Calculated properties

AgTaWMo (space group Pm); PBEsol; volume: 16 Å³/atom
r-BN (space group R3m), +2% biaxial strain in the (0001) plane, other dimensions held; GFN1-xTB (tight binding); lowest optical phonon at the zone centre (negative if imaginary): 652.8 cm⁻¹
Sr2MgAlIn2 (space group Cm), +0.75% uniaxial strain parallel to [010]; PET-OMAD-S (machine-learned potential); volume: 28 Å³/atom
Mo2N (space group P63/mmc); HSE06; lowest optical phonon at the zone centre (negative if imaginary): -47.80 cm⁻¹
TaNbWC3 (space group Fmm2); r²SCAN+rVV10; volume: 11 Å³/atom
Si3C (space group Imm2), biaxial ε∥ = -1.5%, (001) plane; Tersoff (force field); energy relative to the unstrained cell: 6.309 meV/atom; mean in-plane stress, positive in tension: -4.715 GPa
Nb3V3Al2 (space group I4mm); HSE06; calculated band gap: 0.0 eV
WMn2 (space group Fd-3m); PBEsol; density of states within about 0.2 eV of the Fermi level: 1.173 states/eV per atom; shear modulus (Hill average): 136.2 GPa; Young's modulus (Hill average): 358.9 GPa; elastic constant C11: 488.8 GPa; elastic constant C12: 247.6 GPa; elastic constant C44: 147.7 GPa
WZ InP; r2SCAN; longitudinal speed of sound in a polycrystal: 4.902 km/s; transverse speed of sound in a polycrystal: 2.699 km/s; elastic Debye temperature: 303.3 K; vs observed: InP (F-43m): transverse speed of sound = 3.1 km/s; InP (cubic, F-43m): Debye temperature = 420 K (300 K); InP (zincblende, F-43m): longitudinal speed of sound = 5.13 km/s (300 K)
SrPbBr3Cl (space group Pmm2); PBEsol; mean electron mass: 0.39 m_e
CsRb3Au2Bi2 (space group Pm); PBEsol; bulk modulus: 14 GPa
LiCuAl2SeTe3 (space group P1); r2SCAN; volume: 27 Å³/atom
ordered CdS0.25Se0.75 (space group Pmn21), 6 GPa; HSE06 (remark: without LO-TO splitting); top optical phonon: 306 cm-1
NiPd3Si8 (space group Pm-3m); OFR2; volume: 15 Å³/atom
FeCo2AlC (space group P4/mmm), -2% biaxial strain in the (100) plane; MACE-MPA-0 (machine-learned potential); lowest optical phonon at the zone centre (negative if imaginary): 132.1 cm⁻¹
Sc2Pd2AgAu (space group Amm2); MS-PBEl; volume: 18 Å³/atom
Na3Sr3AsSb2 (space group P-62m); r2SCAN (remark: without LO-TO splitting); top optical phonon: 202 cm-1
Hg4SSeTe2 (space group I-42m), +1.2% uniaxial strain along [110]; BEEF-vdW; calculated band gap: 0.0 eV
MgPbSe2 (space group Pmn21); SCAN+rVV10; energy of formation: -0.9 eV/atom
GaAl3 (space group Cmmm); r2SCAN; density of states within about 0.2 eV of the Fermi level: 0.362 states/eV per atom; Drude plasma energy (mean over directions): 11.98 eV; resistivity times mean free path, ρλ (mean over directions): 5.463 10⁻¹⁶ Ω m²
InGa2AlSb4 (space group P-42m), biaxial ε∥ = +2%, (001) plane; optB88-vdW; calculated band gap: 0.0 eV
K5AgO2S (space group P4/mmm); SCAN+rVV10; calculated smallest direct gap: 1.931 eV
SrAl2O4 (space group Pnma), 5 GPa; r2SCAN; lowest optical phonon at the zone centre (negative if imaginary): 110.1 cm⁻¹; mean electronic relative permittivity: 3.401; long-wavelength refractive index (mean over directions): 1.844; vs observed: SrAl2O4 (P21) at ambient pressure: refractive index = 1.649 (at 589 nm, least principal value)
Na2Ta2SeS3 (space group P3m1); PBEsol; energy of formation: -1.2 eV/atom